DFT results

ZnSi2Te [I-42d] was studied in HSE06+D3, where its magnetic moment equals 0.0 Bohr magnetons per atom.